- monoclinic Ba2Cu(OH)6 (#14), (010) surface, top layer H, then a half layer of O4H2 and BaH: DFT (r2SCAN) filled surface-state level above E$_{v}$ 0.17 eV, half the trace of the surface stress tensor (tensile positive) -0.1 N/m
- CuAgGeSe$_{3}$ (Cc), Ag-on-Cu antisite defect, at the allowed chemical potentials that minimize its formation energy: r²SCAN with HSE06 band edges formation energy E$_{f}$ of the defect with charge 0 for a Fermi level at the top of the valence band 0.13 eV
- chromium thiophosphate (CrPS$_{4}$) (C2/m), (111) surface plane, outermost layer S, subsurface S and Cr: r²SCAN+rVV10 E$_{surf}$ 0.35 J/m²
- TmCo4B (P6/mmm), (10-10) surface, ending in CoB over 4 Co and, on the other side, ending in Tm2Co2 over CoB: DFT (r2SCAN) mean surface excess energy per unit area 2.22 J/m², mean direction-averaged surface stress (tensile positive) 1.8 N/m